Calculated properties

Crystal & Space group & Theory & Remark & Mean electron mass [electron masses] \\
\hline
ordered CuBS0.5Se1.5 & #5 & r2SCAN+D3(BJ) & - & 0.43 \\
CaMgTe2 & #166 & r2SCAN & - & 0.35 \\
Cs2KInBr4 & P2/m & TASK & - & 0.79 \\
Tl2CaF4 & #139 & LDA & - & 0.49 \\
Rb2Pt & #225 & PBEsol & - & 0.61 \\
Ba2LuAsO6 & #225 & vdW-DF2 & - & 0.35 \\
Zn3WN4 & #121 & EV93 & - & 0.67 \\
BaSr2Mn2O8 & R3m & r2SCAN & - & 2.02 \\
ordered Hg0.5Zn0.5Se & #26 & SCAN & - & 0.04 \\
ordered Sc0.25Ga0.5Al0.25N & #115 & PBEsol & - & 0.29 \\
ScBi2InO6 & #146 & PBEsol & - & 0.78 \\
ordered Ba0.5Sr0.5LuSe3 & #8 & r2SCAN & doubtful & 1.79 \\